compound	symmetry	case	theory	average surface stress (fxx + fyy)/2 (positive in tension) [N/m]
TbPt4In(110)	F-43m, cubic	terminated by half a layer of Pt, with TbPt2In beneath	r2SCAN meta-GGA	2.2
D022 NbPd3(112)	I4/mmm, tetragonal	NbPd3-terminated, with NbPd3 beneath	r2SCAN meta-GGA	2.3
AgPtGaO4	Imma	(101) surface, ending in half a plane of Ga over Ag	r2SCAN meta-GGA	0.3
Hf2NiP(10-1)	P21/m, monoclinic	terminated by 2 Hf, with NiP beneath	r2SCAN meta-GGA	1.5
TiGeSb(100)	P4/nmm, tetragonal	terminated by half a layer of TiGeSb, with TiGeSb beneath	r2SCAN meta-GGA	1.3
NiRh3Ga2(0001)	P-3m1, trigonal	terminated by half a layer of Rh, with Ga beneath	r2SCAN meta-GGA	2.3
Y2Pd2In	P4/mbm	(100) surface, ending in half a plane of In over Pd	r2SCAN meta-GGA	0.6
MgTe2O5	Pbcn	(110) surface, ending in O over Mg	r2SCAN meta-GGA	0.3
PtGaO2(01-12)	R-3m, rhombohedral	O-terminated, with PtGa beneath	r2SCAN meta-GGA	1.7
AgIn2AsS2(100)	I-4m2, tetragonal	AgIn2AsS2-terminated, with AgIn2AsS2 beneath	r2SCAN+rVV10	0.4
ScMgPd2Ga2	P-3m1	(10-11) surface, ending in half a plane of Sc over Ga	r2SCAN meta-GGA	1.7
TlYTe2(01-12)	R-3m, rhombohedral	Te-terminated, with TlY beneath	r2SCAN+rVV10	0.2
CsB9H14 (cesium tetradecahydrononaborate)	P-1, triclinic	(100)-oriented surface, terminated by H (out of BH), with 2 H (out of B2H5), half a layer of H, half a layer of H, B2H3 (out of B2H5), B, B (out of BH) and BH beneath	r2SCAN meta-GGA	0.1
HgInAsSe	R3m	(11-20) surface, ending in HgInAsSe over HgInAsSe	r2SCAN+rVV10	0.5
HfZrAu4(110)	P4/mmm, tetragonal	HfZrAu4-terminated, with HfZrAu4 beneath	r2SCAN meta-GGA	3.3
LaY2Cu2Al7(10-11)	R-3m, rhombohedral	terminated by half a layer of La, with Al beneath	r2SCAN meta-GGA	1.6
CsCl-type lead monosulfide(211)	-	PbS-terminated, with PbS beneath	r2SCAN meta-GGA	-0.6
MgZnSe2(010)	Pmn21, orthorhombic	ZnSe-terminated, with MgSe beneath	r2SCAN+rVV10	0.1
R-Nb2O5	C2/m	(311) surface, ending in half a plane of O over half a plane of Nb, half a plane of O and O	r2SCAN meta-GGA	-1.0
Sc4Pt3Zn	R-3m	(11-20) surface, ending in Sc4Pt3Zn over Sc4Pt3Zn	r2SCAN meta-GGA	2.0
MgFeIr4Ga2	P4/mmm	(001) surface, ending in half a plane of MgGa over 2 Ir	r2SCAN meta-GGA	3.3
rock-salt lutetium monoselenide(110)	Fm-3m, cubic	terminated by half a layer of LuSe, with LuSe beneath	r2SCAN meta-GGA	1.3
Mo2Si(100)	I4/mcm, tetragonal	Mo-terminated, with Si beneath	r2SCAN meta-GGA	2.6
MgCo2Si(110)	P4/mmm, tetragonal	MgCo2Si-terminated, with MgCo2Si beneath	r2SCAN meta-GGA	2.1